Simulation summary

[ωB97M-V//ωB97X-D3(BJ)] gaseous MgF2, name: magnesium difluoride (remark: unsure, as CCSD(T) disagrees): vertical ionization potential = 13.44 eV
[r2SCAN+rVV10//rev-vdW-DF2] Al(CH3)F(ads) → Al(CH3)(ads) + F(ads) on the Ru(0001) surface (remark: this method puts whole depositions too far uphill): reaction energy with each species adsorbed separately = 0.95 eV
[ωB97M-V/SMD//B3LYP-D4] cleavage of the Si–N bond of the silicon nitride cluster model Si(NH2)2F-NH2 by HF in aqueous solution, associative attack at 1 molar etchant, with 3 more water molecules included explicitly (remark: this method missed its lab check): electronic energy of the reactant complex relative to the isolated reactants = -46.5 kJ/mol, ΔE‡_el (separated reactants → TS1, Si-F bond formation) = -37.2 kJ/mol, electronic energy of intermediate 1 (adduct) referenced to the infinitely separated reactants = -124.3 kJ/mol, electronic energy change on forming the second intermediate (an adduct) from the isolated reactants = -124.4 kJ/mol, electronic energy of the second transition state (Si–N bond breaking) with respect to the isolated reactants = -78.1 kJ/mol, product complex (PC) electronic energy relative to infinitely separated reactants = -204.1 kJ/mol
[r2SCAN+rVV10] initially clean amorphous InGaZnO4 after adsorption of 1.7 HF/nm², surface unit cell of 1.16 nm² (remark: a rebuilt layer, which a real surface needn't reach; one patch of a glass that a learned potential made): mean net atomic charge (Bader) before modification, surface Zn that gains 1 added F neighbors = 1.28 e, final-state mean Bader charge of surface zinc bonded to 1 added F = 1.33 e, dbb(Zn–O), mean over intact back bonds, before modification, surface Zn bonded to 1 added F = 1.905 Å, average length of the unbroken Zn–O back bonds after surface modification, for surface Zn atoms with 1 added F attached = 1.931 Å
[PBEsol on HSE06 geometries] alpha-quartz SiO2 in P3221, interstitial Ag, charge +2, spin 1/2, about C2 symmetry, nucleus: Si with 4 O at 1.58 to 1.69 Å, 2.89 Å from the atom with the most spin, mean of 2 alike (remark: the isotropic part lacks core polarization): ²⁹Si a_iso = 5.11 MHz, ²⁹Si anisotropic HFCC A_aniso (A∥ = A_iso + 2A_aniso) = 0.41 MHz
[PBE0-D3(BJ)/SMD//B3LYP-D4] the aqueous cleavage of the Si-Br bond of Si(SiH3)3-Br (a cluster model of silicon after a halogen's etch) by F⁻, 3 further explicit waters, etchant at 1 mol/L, associative path (remark: this method missed its lab check): ΔG of the reactant complex vs. separated reactants (25 °C) = 54.2 kJ/mol, free energy of the adduct intermediate relative to the isolated reactants at 25 °C = -23.7 kJ/mol, ΔG(separated reactants → product complex) at 25 °C = -30.8 kJ/mol
[PBEsol on r2SCAN geometries] cubic rhodium metal in Fm-3m, coherent (111) twin boundary, biaxially stretched by 2% in the plane (remark: not checked against measurements): fault energy per unit area = 85.3 mJ/m²
[PBEsol] orthorhombic ZrAu3 in Pmmn, axes labelled so that a is shorter than b (remark: not checked against measurements): resistivity–mean free path product for transport along a, constant-λ approximation = 17.3 ×10⁻¹⁶ Ω m², ρλ along the b axis at constant λ = 9.13 ×10⁻¹⁶ Ω m², c-axis ρ₀λ figure of merit in the constant-mean-free-path approximation = 20.5 ×10⁻¹⁶ Ω m², ρλ averaged over directions at constant λ = 13.9 ×10⁻¹⁶ Ω m²
[r2SCAN ΔSCF] a-InGaZnO (In:Ga:Zn = 4:1:1), O atom (of those within 4 Å) whose 1s level changes most at interstitial H (charge -1) (remark: not checked against measurements; a learned potential made the glass; without the cell's charged background, about 0.2 eV higher per unit of positive charge; some sites aren't minima in HSE06; some sites include a lasting rearrangement of the glass; most sites probably have a lower form): avg. ΔBE(O 1s) (16 sites, vs. mean O BE of the defect-free film) = -0.34 eV, O 1s core-level shift (CLS) from the mean O 1s BE of the defect-free film, minimum across 16 sites = -1.00 eV, shift in O 1s core-electron binding energy (ΔCEBE) from the O average of the film without defects, maximum of 16 sites = 0.32 eV, chemical shift of the O 1s binding energy with respect to its average in the defect-free film, averaged over the 3 O atoms bound to 2 In and 1 Zn = -0.73 eV, mean O 1s core-level binding-energy shift over the 3 sites bonded to 4 In (relative to the O mean in the defect-free film) = -0.11 eV
[ωB97X-D3(BJ)] product complex (PC) for the ligand exchange Zn(CH3)2(g) + AlCl3(g) → Zn(CH3)Cl(g) + Al(CH3)Cl2(g), 2S+1 = 1: Al–C distance (bond formed in the reaction) = 1.93 Å, Al-C MBO (bond formed on reaction) = 1.14
[ωB97M-V//r2SCAN+rVV10] chlorinated (110) surface of rutile TiO2 bearing 2.6 Cl/nm² at terminal sites and 2.6 Cl/nm² at bridging sites, etch step *TiCl + HCl(g) → *TiCl-Cl + H (on 1 O) (HCl splitting its H-Cl bond), surface unit cell of 1.15 nm² (remark: not checked against measurements; includes the strain of a crowded layer; sensitive to the slab's thickness): adsorption energy E_ads prior to reaction, with negative values for exothermic adsorption = -0.57 eV
[HSE06-D3(BJ)//r2SCAN+rVV10] AlN(0001), with NH2 on three in four of the top Al atoms and NH3 on the rest, carrying the product of N-H* + MoF6 → N-MoF5* + HF, reaction MoF5* + H2 → MoHF4* + HF, 1.00 nm² cell (remark: not checked against measurements; the adsorbed by-product has given its proton to another atom; the polar slab has an unscreened field; the precursor's own reaction is doubtful; the reference surface relaxed to a lower form): reaction energy before product desorption, relative to the separated reactants = 0.51 eV, energy required to desorb the gaseous product = 0.14 eV
[transition-state theory on HSE06-D3(BJ)//r2SCAN+rVV10] amorphous Al2O3 with 7.2 OH per nm², reaction O-H* + MoCl5 → O-MoCl4* + HCl at a full inhibitor layer of benzotriazole (bound by benzotriazole + OH* → C6H4N3* + H2O; 3.6 per nm²), 1.11 nm² cell, gas at 10 Pa (remark: not checked against measurements; a structure isn't fully relaxed; from a constrained structure, not a true saddle; one patch of a glass that a learned potential made; the slab has a lower form; with estimated vibrations): decadic logarithm of the rate coefficient in s⁻¹ for reaction out of the adsorbed state at 400 °C = -20.4
[r2SCAN+rVV10] Al0.25Ga0.75N (10-10) surface, otherwise clean, reaction Mg(C5H5)2(g) + NH2* → NH(MgC5H5)* + C5H6(g) (exchange with a surface group; the two bonds swap partners) at a surface Ga atom, H bonded to a neighbouring N, A = 1.29 nm² per cell (remark: not checked against measurements; a higher saddle may lie on the way; one random arrangement of the alloy; the saddle covers only a later part of the step): overall activation energy, largest rise from any state to a later one, with desorption included = 1.76 eV
[transition-state theory on r2SCAN-D4//PBE0-D3(BJ)] gas-phase reaction PH2(tBu) + H2O → PH2(OH) + isobutane (remark: not checked against measurements; the barrier from the reactants' complex may be much higher): log10 of the effective first-order rate constant in s⁻¹ for 100 Pa of coreactant at 200 °C = -28.0, log10 of the effective first-order rate constant in s⁻¹ for 100 Pa of coreactant at 300 °C = -22.6, log10 of the effective first-order rate constant in s⁻¹ for 100 Pa of coreactant at 400 °C = -18.9
[scalar-relativistic Hartree-Fock] isolated system of one neutral argon atom and one neutral scandium atom, lowest state found, E(AB) − E(A) − E(B) (remark: not checked against measurements): V(r = 1.1 Å) = 66.55 eV, V(r = 1.2 Å) = 48.00 eV, V(r = 1.3 Å) = 34.51 eV, V(r = 1.4 Å) = 24.85 eV, V(r = 1.5 Å) = 17.94 eV, V(r = 1.6 Å) = 12.90 eV